Computed values

We ran r²SCAN on LaRh6Si4 (P-6m2) and found that its enthalpy of formation is -1.02 eV per atom.
When tetragonal CsLiO (P4/nmm) is calculated with r2SCAN+rVV10, the enthalpy of formation is -1.58 eV per atom.
When tetragonal YCuAs2 (P4/nmm) is calculated with r²SCAN, the enthalpy of formation is -0.94 eV per atom.
When hexagonal Mo3B2S9 (P-62m) is calculated with r2SCAN+rVV10, the enthalpy of formation is -0.78 eV per atom.
We ran r²SCAN on Ra4Sr2Al9 (R-3m) and found that its enthalpy of formation is -0.19 eV per atom.
When hexagonal Ba2Rh3In (P6_3/mmc) is calculated with r²SCAN, the enthalpy of formation is -0.28 eV per atom.
When double perovskite Sr2AlSbO6 is calculated with r²SCAN, the enthalpy of formation is -2.79 eV per atom.
When monoclinic Cd2P2O7 (C2/m) is calculated with r²SCAN, the enthalpy of formation is -2.12 eV per atom.
When hexagonal Na6CdS4 (P6_3mc) is calculated with GGA-PBEsol, the enthalpy of formation is -1.01 eV per atom.
We ran r2SCAN+rVV10 on trigonal CaBeZnAs2 (P-3m1) and found that its enthalpy of formation is -0.76 eV per atom.
When AlOBr (Pmmn) is calculated with r2SCAN+rVV10, the enthalpy of formation is -2.38 eV per atom.
When Rb2Li4O3 (I4/mmm) is calculated with r2SCAN+rVV10, the enthalpy of formation is -1.68 eV per atom.
When tetragonal HoIrPtSi2 (P4/nmm) is calculated with r²SCAN, the enthalpy of formation is -1.20 eV per atom.
When tetragonal LaPdBi (P4/nmm) is calculated with r2SCAN+rVV10, the enthalpy of formation is -0.98 eV per atom.
We ran r²SCAN on tetragonal LuSc(PO4)2 (I-4m2) and found that its enthalpy of formation is -3.20 eV per atom.
We ran r2SCAN+rVV10 on rhombohedral Ca2SbI (R-3m) and found that its enthalpy of formation is -1.48 eV per atom.
When cubic perovskite CsCaF3 is calculated with r²SCAN, the enthalpy of formation is -3.74 eV per atom.
We ran vdW-DF3-opt2 on Ac2BiI2 (R-3m) and found that its enthalpy of formation is -1.28 eV per atom.
When tetragonal Rb3PdF5 (P4/mbm) is calculated with r²SCAN, the enthalpy of formation is -2.48 eV per atom.
We ran r2SCAN+rVV10 on orthorhombic CsHf3Pd5 (Amm2) and found that its enthalpy of formation is -0.54 eV per atom.
When Hg2CdZnS4 (P-4m2) is calculated with r2SCAN+rVV10, the enthalpy of formation is -0.52 eV per atom.
We ran GGA-PBE on SrCe4Rh5 (Cmcm) and found that its enthalpy of formation is -0.65 eV per atom.
We ran r²SCAN on Ru2GaGe (P4/mmm) and found that its enthalpy of formation is -0.29 eV per atom.
We ran GGA-PBEsol on cubic CaIrInH6 (F-43m) and found that its enthalpy of formation is -0.29 eV per atom.
We ran r²SCAN on LaPd2Ga (Pnma) and found that its enthalpy of formation is -0.90 eV per atom.
We ran r2SCAN+rVV10 on monoclinic GeSiS3 (P2_1/c) and found that its enthalpy of formation is -0.55 eV per atom.
When triclinic RaUO4 (P-1) is calculated with r2SCAN+rVV10, the enthalpy of formation is -3.28 eV per atom.
When Chevrel-phase TlMo6S8 is calculated with r²SCAN, the enthalpy of formation is -0.77 eV per atom.
We ran r²SCAN on delta-YH2 (Fm-3m) (no spin) and found that its enthalpy of formation is -0.80 eV per atom. When YH2 (Fm-3m) is measured, the formation enthalpy is -226 kJ/mol (from hydrogen-saturated metal and H2 gas, van't Hoff plot).
We ran r²SCAN on rhombohedral Pr4Zn2P2O5 (R-3m) and found that its enthalpy of formation is -2.55 eV per atom.
We ran r²SCAN on orthorhombic ZrAl4 (Imma) and found that its enthalpy of formation is -0.33 eV per atom.
We ran r²SCAN on RhCu2Be2 (P4/mmm) and found that its enthalpy of formation is -0.33 eV per atom.